Calculated properties

Q: What does r2SCAN meta-GGA give for NaLiCuPS4 [I-4] ((001)-plane biaxial strain: +0.8%)?
A: The lowest optical phonon at the zone centre (negative if imaginary) is 74.82 cm⁻¹, the mean electronic relative permittivity is 5.077, the long-wavelength refractive index (mean over directions) is 2.253 and the birefringence (extraordinary less ordinary index) is -0.005.